Task: estimate the transition-state theory on r2SCAN+rVV10 result for the reaction GeH3C4H9(g) → GeH2C4H9* + H* (dissociative adsorption) at two bonded surface atoms (bare Si and bare Si) on otherwise H-covered Si(110) (1.25 nm² cell) (remark: this method missed its lab check on barriers).
Answer: log10 of the rate constant in s⁻¹ from the adsorbed state at 400 °C 9.8, log10 of the rate constant in s⁻¹ from the adsorbed state at 600 °C 10.5, log10 of the rate constant in s⁻¹ from the adsorbed state at 800 °C 10.9 and log10 of the rate constant in s⁻¹ from the adsorbed state at 1000 °C 11.3